Crystal & Functional & Remark & Density of the insulating layer [g/cm^3] & Optical dielectric constant of the insulator \\
\hline
amorphous BeO on 4H-SiC & r2SCAN meta-GGA & a learned potential made the glass & 2.38 & 2.65 \\